Calculated properties

r2SCAN+rVV10 predicts that Pca2₁ Hf0.5Zr0.5O2 with 3.12% Ca on cation sites, compensated by vacancies on 1.56% of O sites (clamped to the polar phase's (111) plane at -1% biaxial strain, in its own lowest orientation, one quasi-random Zr16Hf15CaO63 cell) has an effective coordination number of Ca of 5.9, an average bond length l_av of Ca of 2.289 angstrom, an effective coordination number of Hf of 6.7, an average bond length l_av of Hf of 2.122 angstrom, an effective coordination number of Zr of 6.7 and an average bond length l_av of Zr of 2.137 angstrom.